According to r2SCAN-D4/SMD//B3LYP-D4, the aqueous cleavage of the Si-O bond of Si(OH)2F-OSi(OH)3 (a cluster model of SiO2) by HF2⁻ (4 further explicit waters, etchant at 1 mol/L, associative path) (remark: this method missed its lab check; the change with temperature is unreliable; the vibrations don't confirm a saddle) has a per-bond log10 TST rate (rate in s⁻¹) for 1 M etchant at T = 80 °C of 6.6.
According to PBE0-D3(BJ)/SMD//B3LYP-D4, the aqueous cleavage of the Ge-O bond of Ge(OH)3-OGe(OH)3 (a cluster model of GeO2) by water (4 further explicit waters, in pure water, associative path) (remark: this method missed its lab check; the change with temperature is unreliable) has a decadic logarithm of the Eyring–Polanyi rate per bond in s⁻¹ at 80 °C in neat water of 3.7 and a decadic logarithm of the Eyring–Polanyi rate per bond in s⁻¹ at 160 °C in neat water of 3.0.
At the ωB97M-V/C-PCM//B3LYP-D4 level, the H3O⁺-assisted cleavage of the Si-Si bond in the silicon model cluster SiH(SiH3)(OH)-SiH3 by HF in water (extra explicit H2O: 3, etchant: 1 mol/L, preassociated, mechanism: associative) (remark: this method missed its lab check; the change with temperature is unreliable) shows a log10(k_Eyring/s⁻¹) per bond at 80 °C with 1 mol/L pre-associated etchant of -8.2.
According to ωB97M-V/C-PCM//B3LYP-D4, silicon oxidation by aqueous H2SO5 in the cluster approximation (Si-Si bond of SiH2(SiH3)-SiH3) (one-step oxidation mechanism, with 3 additional explicit waters, etchant as a preformed complex at 1 M) (remark: this method missed its lab check; the change with temperature is unreliable; another saddle is lower in this method) has a log10(k_Eyring/s⁻¹) per bond at 80 °C with 1 mol/L pre-associated etchant of -11.1 and a log10(k_Eyring/s⁻¹) per bond at 130 °C with 1 mol/L pre-associated etchant of -9.3.
According to ωB97M-V/C-PCM//B3LYP-D4, the reaction of Al(OH)F(H2O)–NHAl(OH)2(H2O) (model compound for AlN) with HF and the H3O⁺ ion that cleaves the Al–N linkage in water (route starting with metal binding of the new group, in 1 M pre-associated etchant with 3 extra explicit solvent waters) (remark: this method missed its lab check; the change with temperature is unreliable; the metal has fewer neighbors than in many solids, so may react far more easily than its film; the metal may hold too few waters; ωB97M-V's barriers on metals are below measured ones; forms with a further bridge, which can be much lower, were left out) has a log10(k_Eyring/s⁻¹) per bond at 80 °C with 1 mol/L pre-associated etchant of 4.7.
At the r2SCAN-D4/SMD//B3LYP-D4 level, the GeH(SiH3)F-SiH3 + HO2⁻ reaction in aqueous solution (Ge–Si bond oxidation, SiGe cluster model) (microsolvated by 3 additional H2O, c(etchant) = 1 mol/L, oxidation in multiple steps) (remark: this method missed its lab check; the change with temperature is unreliable; ωB97M-V's barriers for Ge and SiGe are far above those from measured etch rates) shows a per-bond log10 TST rate (rate in s⁻¹) for 1 M etchant at T = 80 °C of 8.2.
At the LC-ωPBE-D3(BJ)/SMD//B3LYP-D4 level, the Si(OH)F2-GeH3 + HO2⁻ reaction in aqueous solution (Si–Ge bond oxidation, SiGe cluster model) (microsolvated by 3 additional H2O, c(etchant) = 1 mol/L, oxidation in multiple steps) (remark: this method missed its lab check; the change with temperature is unreliable; another of the molecules may react from a side branch more easily; rough, as its top isn't a saddle; ωB97M-V's barriers for Ge and SiGe are far above those from measured etch rates) shows a per-bond log10 TST rate (rate in s⁻¹) for 1 M etchant at T = 80 °C of 5.3.
At the LC-ωPBE-D3(BJ)/SMD//B3LYP-D4 level, hydrolytic cleavage of the silicon–oxygen bond of the SiO2 model compound Si(OSiH3)(OH)2-OSiH3 by H3O⁺ in aqueous acid (no further explicit waters, etchant at 1 mol/L, associative path) (remark: this method missed its lab check; the change with temperature is unreliable; with so few waters the barrier may be far off) shows a per-bond log10 TST rate (rate in s⁻¹) for 1 M etchant at T = 80 °C of 0.4 and a per-bond log10 TST rate (rate in s⁻¹) for 1 M etchant at T = 160 °C of 1.7.
At the r2SCAN-D4/SMD//B3LYP-D4 level, the Si(NH2)2(OH)-N(SiH3)2 + 2 HF reaction in water (Si–N cleavage, silicon nitride cluster model) (extra explicit H2O: 3, etchant: 1 mol/L, preassociated, mechanism: associative) (remark: this method missed its lab check; the change with temperature is unreliable; probably overstates the barrier, as another protonated group would leave first; ωB97M-V's Si-N barriers are far below those from measured etch rates) shows a log10(k_Eyring/s⁻¹) per bond at 80 °C with 1 mol/L pre-associated etchant of 2.6.
At the DLPNO-CCSD(T)/CBS//B3LYP-D4 plus ωB97M-V/SMD solvation level, cleavage of Si(SiH3)F2-H at the Si-H bond by HF2⁻ in the presence of NH4⁺ in aqueous solution, as a model of silicon (extra explicit H2O: 3, etchant: 1 mol/L, preassociated, mechanism: associative) (remark: this method missed its lab check; the change with temperature is unreliable) shows a log10(k_Eyring/s⁻¹) per bond at 80 °C with 1 mol/L pre-associated etchant of 4.7.
At the LC-ωPBE-D3(BJ)/SMD//B3LYP-D4 level, the aqueous cleavage of the Si-O bond of Si(OH)F2-OSiH3 (a cluster model of SiO2) by HF (2 further explicit waters, etchant at 1 mol/L, associative path) (remark: this method missed its lab check; the change with temperature is unreliable) shows a per-bond log10 TST rate (rate in s⁻¹) for 1 M etchant at T = 80 °C of 5.3.
According to ωB97M-V/C-PCM//B3LYP-D4, the aqueous-phase hydrolysis of the Ge-O linkage by water in the Ge(OH)-OGeOH cluster representing GeO (3 additional explicit water molecules, pure water, associative mechanism) (remark: this method missed its lab check; the change with temperature is unreliable) has a decadic logarithm of the Eyring–Polanyi rate per bond in s⁻¹ at 80 °C in neat water of 6.6 and a decadic logarithm of the Eyring–Polanyi rate per bond in s⁻¹ at 160 °C in neat water of 6.3.
At the PBE0-D3(BJ)/SMD//B3LYP-D4 level, the aqueous cleavage of the Si-N bond of SiF3-NHSiH3 (a cluster model of silicon nitride) by OH⁻ (2 further explicit waters, etchant at 1 mol/L, associative path) (remark: this method missed its lab check; the change with temperature is unreliable; ωB97M-V's Si-N barriers are far below those from measured etch rates) shows a per-bond log10 TST rate (rate in s⁻¹) for 1 M etchant at T = 80 °C of 5.1.
According to ωB97M-V/C-PCM//B3LYP-D4, Si–O bond cleavage in SiF3-OGa(OH)2(H2O) (gallium silicate cluster model) by H3PO4 in aqueous solution (3 extra explicit H2O, [etchant] = 1 M, associative pathway) (remark: this method missed its lab check; the change with temperature is unreliable; the metal has fewer neighbors than in many solids, so may react far more easily than its film; the metal may hold too few waters; forms with a further bridge, which can be much lower, were left out) has a per-bond log10 TST rate (rate in s⁻¹) for 1 M etchant at T = 80 °C of 5.4 and a per-bond log10 TST rate (rate in s⁻¹) for 1 M etchant at T = 160 °C of 6.5.
At the PBE0-D3(BJ)/SMD//B3LYP-D4 level, NH2O⁻-induced Ge–Ge cleavage of Ge(GeH3)3-GeH3 in water (cluster model for Ge) (microsolvated by 3 additional H2O, c(etchant) = 1 mol/L, direct path without an adduct) (remark: this method missed its lab check; the change with temperature is unreliable; ωB97M-V's barriers for Ge and SiGe are far above those from measured etch rates) shows a per-bond log10 TST rate (rate in s⁻¹) for 1 M etchant at T = 80 °C of -8.5.
According to LC-ωPBE-D3(BJ)/SMD//B3LYP-D4, hydrolytic cleavage of the silicon–oxygen bond of the SiO2 model compound SiF3-OSiH3 by H3O⁺ in aqueous acid (4 extra explicit H2O, [etchant] = 1 M, associative pathway) (remark: this method missed its lab check; the change with temperature is unreliable; probably too high, as the hydronium must stay beside the bond) has a per-bond log10 TST rate (rate in s⁻¹) for 1 M etchant at T = 80 °C of 3.4 and a per-bond log10 TST rate (rate in s⁻¹) for 1 M etchant at T = 160 °C of 3.4.
According to ωB97M-V/C-PCM//B3LYP-D4, the aqueous oxidation of the Ge-Ge bond of Ge(GeH3)3-GeH3 (a cluster model of germanium) by H2O2 with F⁻ (3 further explicit waters, etchant at 1 mol/L, its parts already together, one-step oxidation) (remark: this method missed its lab check; the change with temperature is unreliable; ωB97M-V's barriers for Ge and SiGe are far above those from measured etch rates) has a log10(k_Eyring/s⁻¹) per bond at 80 °C with 1 mol/L pre-associated etchant of -11.7.
At the PBE0-D3(BJ)/SMD//B3LYP-D4 level, the aqueous-phase hydrolysis of the Ge-Si linkage by water in the Ge(OH)F2-SiH3 cluster representing SiGe (3 additional explicit water molecules, pure water, associative mechanism) (remark: this method missed its lab check; the change with temperature is unreliable; ωB97M-V's barriers for Ge and SiGe are far above those from measured etch rates) shows a decadic logarithm of the Eyring–Polanyi rate per bond in s⁻¹ at 80 °C in neat water of -16.0 and a decadic logarithm of the Eyring–Polanyi rate per bond in s⁻¹ at 160 °C in neat water of -12.2.
According to r2SCAN-D4/SMD//B3LYP-D4, the aqueous cleavage of the Ga-O bond of Ga(OH)2(H2O)-OSi(OH)3 (a cluster model of a silicate of Ga) by F⁻ (3 further explicit waters, etchant at 1 mol/L, a path on which the metal first binds the new group) (remark: this method missed its lab check; the metal has fewer neighbors than in many solids, so may react far more easily than its film; the metal may hold too few waters; ωB97M-V's barriers on metals are below measured ones; forms with a further bridge, which can be much lower, were left out) has a per-bond log10 TST rate (rate in s⁻¹) for 1 M etchant at T = 25 °C of 6.1.
According to LC-ωPBE-D3(BJ)/SMD//B3LYP-D4, Si–O scission by H3PO4(aq) in SiF3-OPO(OH)2 (PSG cluster model) (3 extra explicit H2O, [etchant] = 1 M, associative pathway) (remark: this method missed its lab check; the change with temperature is unreliable) has a per-bond log10 TST rate (rate in s⁻¹) for 1 M etchant at T = 80 °C of 5.6 and a per-bond log10 TST rate (rate in s⁻¹) for 1 M etchant at T = 160 °C of 6.9.
At the ωB97M-V/C-PCM//B3LYP-D4 level, the aqueous cleavage of the Ge-Ge bond of Ge(GeH3)2(OH)-GeH3 (a cluster model of germanium) by HF2⁻ with NH4⁺ (3 further explicit waters, etchant at 1 mol/L, its parts already together, direct path with no adduct) (remark: this method missed its lab check; the change with temperature is unreliable; ωB97M-V's barriers for Ge and SiGe are far above those from measured etch rates) shows a log10(k_Eyring/s⁻¹) per bond at 80 °C with 1 mol/L pre-associated etchant of -9.5.
According to LC-ωPBE-D3(BJ)/SMD//B3LYP-D4, In(OH)2(H2O)-OIn(OH)2(H2O) + NH2OH(aq) (In–O cleavage, attack via the etchant's O, In2O3 cluster model) (pathway with the entering group first bound to the metal, at 1 M etchant with 3 more explicit waters) (remark: this method missed its lab check; the change with temperature is unreliable; the metal has fewer neighbors than in many solids, so may react far more easily than its film; the metal may hold too few waters; ωB97M-V's barriers on metals are below measured ones; forms with a further bridge, which can be much lower, were left out) has a per-bond log10 TST rate (rate in s⁻¹) for 1 M etchant at T = 80 °C of 5.8.
At the DLPNO-CCSD(T)/CBS//B3LYP-D4 plus ωB97M-V/SMD solvation level, splitting of Si(CH3)(OH)2–OSiH3 (a cluster mimicking low-k organosilica) at the Si–O bond by F⁻ in water (2 extra explicit H2O, [etchant] = 1 M, associative pathway) (remark: this method missed its lab check; the change with temperature is unreliable) shows a per-bond log10 TST rate (rate in s⁻¹) for 1 M etchant at T = 80 °C of 4.2.
According to LC-ωPBE-D3(BJ)/SMD//B3LYP-D4, the cleavage of the Ti–O bond by aqueous HF2⁻ in the Ti(OH)3-OTi(OH)3 cluster model of TiO2 (no additional explicit waters, 1 M etchant, path with the incoming group binding the metal first) (remark: this method missed its lab check; the change with temperature is unreliable; the metal has fewer neighbors than in many solids, so may react far more easily than its film; the metal may hold too few waters; with so few waters the barrier may be far off; ωB97M-V's barriers on metals are below measured ones; forms with a further bridge, which can be much lower, were left out) has a per-bond log10 TST rate (rate in s⁻¹) for 1 M etchant at T = 80 °C of 6.2.
According to LC-ωPBE-D3(BJ)/SMD//B3LYP-D4, wet-chemical scission of the germanium silicate model compound GeF3–OSi(OH)3 at its Ge–O bond by aqueous H2O2 along a pathway that conserves the O–O bond (3 extra explicit H2O, [etchant] = 1 M, associative pathway) (remark: this method missed its lab check; the change with temperature is unreliable; counts from a minimum that may not be reached) has a per-bond log10 TST rate (rate in s⁻¹) for 1 M etchant at T = 80 °C of 5.8.
According to LC-ωPBE-D3(BJ)/SMD//B3LYP-D4, NH3-induced Si–Si bond scission in the silicon model cluster Si(SiH3)2(OH)–SiH3 in the aqueous phase (3 extra explicit H2O, [etchant] = 1 M, associative pathway) (remark: this method missed its lab check; the change with temperature is unreliable; rough, as its top isn't a saddle) has a per-bond log10 TST rate (rate in s⁻¹) for 1 M etchant at T = 80 °C of -8.0.
According to ωB97M-V/C-PCM//B3LYP-D4, the oxidation reaction of GeH(SiH3)2-SiH3 (cluster representation of SiGe) at its Ge–Si bond with the aqueous H2O2/F⁻ system (microsolvated by 3 additional waters, 1 M etchant with its components preassociated, oxidation via a stepwise route) (remark: this method missed its lab check; the change with temperature is unreliable; ωB97M-V's barriers for Ge and SiGe are far above those from measured etch rates) has a log10(k_Eyring/s⁻¹) per bond at 80 °C with 1 mol/L pre-associated etchant of -2.5.
According to PBE0-D3(BJ)/SMD//B3LYP-D4, the aqueous cleavage of the Si-H bond of Si(SiH3)3-H (a cluster model of silicon) by HF2⁻ (6 further explicit waters, etchant at 1 mol/L, associative path) (remark: this method missed its lab check; the change with temperature is unreliable) has a per-bond log10 TST rate (rate in s⁻¹) for 1 M etchant at T = 80 °C of -3.3.
At the ωB97M-V/C-PCM//B3LYP-D4 level, F⁻-induced Si–O bond scission in the SiO2 model cluster Si(OH)2F-OSiH3 in water (4 extra explicit H2O, [etchant] = 1 M, associative pathway) (remark: this method missed its lab check; the change with temperature is unreliable) shows a per-bond log10 TST rate (rate in s⁻¹) for 1 M etchant at T = 80 °C of 3.6.
At the ωB97M-V/SMD//B3LYP-D4 level, the aqueous cleavage of the Si-O bond of SiH2(SiH3)-OH (a cluster model of silicon) by F⁻ (3 further explicit waters, etchant at 1 mol/L, associative path) (remark: this method missed its lab check; rough, as its top isn't a saddle) shows a per-bond log10 TST rate (rate in s⁻¹) for 1 M etchant at T = 25 °C of -2.7 and a dilute-limit log k at 25 °C (k = second-order Eyring rate constant per bond in M⁻¹ s⁻¹) of -2.7.
At the PBE0-D3(BJ)/SMD//B3LYP-D4 level, the aqueous cleavage of the Zr-O bond of Zr(OH)3-OZr(OH)3 (a cluster model of ZrO2) by water (2 further explicit waters, in pure water, hydrolysis) (remark: this method missed its lab check; the change with temperature is unreliable; rough, as its top isn't a saddle; the metal has fewer neighbors than in many solids, so may react far more easily than its film; the metal may hold too few waters; ωB97M-V's barriers on metals are below measured ones; forms with a further bridge, which can be much lower, were left out) shows a decadic logarithm of the Eyring–Polanyi rate per bond in s⁻¹ at 80 °C in neat water of 6.5 and a decadic logarithm of the Eyring–Polanyi rate per bond in s⁻¹ at 160 °C in neat water of 7.6.
At the ωB97M-V/C-PCM//B3LYP-D4 level, the wet-etch reaction in which aqueous F⁻ breaks the Si-Si bond of silicon modeled as a Si(SiH3)F2-SiH3 cluster (6 extra explicit H2O, [etchant] = 1 M, associative pathway) (remark: this method missed its lab check; the change with temperature is unreliable) shows a per-bond log10 TST rate (rate in s⁻¹) for 1 M etchant at T = 80 °C of 2.9.